First-principles data

| Crystal | Space group | System | Method | Remark | Result |
|---|---|---|---|---|---|
| titanium germanide Ti2Ge | P-62m, #189 | (10-10)-oriented surface, 17.9 Å film | r²SCAN | - | work function 3.96 eV |
| barium lead zirconium oxide BaPbZr2O6 | Imm2, #44 | - | r²SCAN | - | volume 14.8 Å³ per atom |
| indium rhenium oxide In6ReO12 | R-3, #148 | point defect Cu(i)⁰, 38-atom cell | HSE | - | calculated gap between filled and empty levels 1.116 eV; net spin moment of the cell 3 μB; largest spin moment on one atom 1.787 μB |
| Ti5Pt4Pd | P4/mmm | neutral Ti vacancy (site 2 of 3), 40-atom cell, from the pure elements | r²SCAN | - | formation energy 2.26 eV |
| BaCaAl4Se4Te4 | C222, #21 | - | GGA-PBEsol | - | formation energy -1.00 eV per atom |
| barium niobium oxide BaNb7O9 | P4/mmm, #123 | point defect C(O) (site 3 of 4), 11.1% C | r²SCAN | - | density of states within about 0.4 eV of the Fermi level 0.289 states/eV per atom |
| Bi3AsTe3 | P21/m | (010) surface, 10.8 Å film | GGA-PBEsol | - | work function 4.54 eV |
| intermetallic Ag3Cu(11-20) surface | P-6m2, #187 | 7.0 Å film | HSEsol | doubtful: the cells may differ in a second way, such as a distortion that only some of them made, so their differences needn't come from the stated change | work function 4.31 eV |
| wurtzite-derived Mg2SbN3 | Cmc21 | (100) surface, 10.3 Å film | r²SCAN | - | electron affinity 3.07 eV |
| scandium indium sulfide ScInS2 | R-3m, #166 | (11-20)-oriented surface, 3.7 Å film | PET-OMAD-S (machine-learned potential) | - | surface energy 0.48 J/m² |
| L13 Pt3Cu | - | point defect Cu(Pt)⁰ (next to 4 Cu and 8 Pt), 32-atom cell | HSE | - | density of states within about 0.4 eV of the Fermi level 0.600 states/eV per atom |
| intermetallic V9Mo2(110) surface | C2/m, #12 | 7.9 Å film | GGA-PBEsol | - | work function 4.13 eV |
| ZrSSe | Pmn2_1, #31 | two-dimensional structure, 1 layer | HSE06+D3 | - | cleavage energy 0.23 J/m² |
| intermetallic NbRu6Al5 | Immm, #71 | - | r²SCAN+SOC | doubtful: it includes the strain energy of another functional's geometry | formation energy -0.74 eV per atom |
| BiSbSe2Te | R3m, #160 | two-dimensional structure, 1 layer | HSE06@PBE | - | ionization potential 5.85 eV |
| intermetallic MoPd8(110) surface | I4/mmm, #139 | 17.4 Å film | GGA-PBEsol | - | work function 4.95 eV |
| francium lutetium sulfide FrLuS2 | P6_3/mmc, #194 | - | PET-MAD-S 1.6 (machine-learned potential) | without LO-TO splitting | highest zone-center phonon frequency 278 cm⁻¹ |
| lanthanum scandium rhodium germanide La2ScRh4Ge3 | C222, #21 | point defect Bi(Ge) (8-fold site), 1 in 9 | GGA-PBEsol | - | substitution energy 0.62 eV |
| intermetallic Sc4AuZn3 | P4/mmm, #123 | point defect Mg(Zn) (site 3 of 3), 1 in 12 | WC | - | density of states within about 0.4 eV of the Fermi level 0.838 states/eV per atom |
| Y5ZrN6 | C2/m | - | TASK | - | density of states within about 0.4 eV of the Fermi level 0.120 states/eV per atom |
| intermetallic HfAg4Zn5 | P4/mmm, #123 | - | PET-MAD-S 1.6 (machine-learned potential) | - | formation energy -0.09 eV per atom |
| NaScGe2O6 | C2/c | - | HSE | - | calculated smallest direct gap 5.686 eV |
| kesterite copper zinc tin sulphide | - | point defect Re(Cu) (site 2 of 2), 1 in 8 | r²SCAN | - | calculated gap between filled and empty levels 0.000 eV |
| potassium iron molybdenum oxide KFeMo2O8 | P-3m1, #164 | (10-10)-oriented surface, 9.8 Å film | PET-OMat-S (machine-learned potential) | - | surface energy 1.90 J/m² |